Simulation summary

When a two-dimensional structure of Bi2Te2Se in R-3m, #166 (3 ML) is calculated with LAK, the electron affinity is 4.25 eV. We ran DFT (r2SCAN) on a neutral vacant Ge site (VGe) (4-fold site) in Ge4SnSiN8 in R3m, #160 (28 atoms per supercell, pure elements as reference) (remark: doubtful: it includes the strain energy of another functional's geometry) and found that its defect formation energy is 8.26 eV.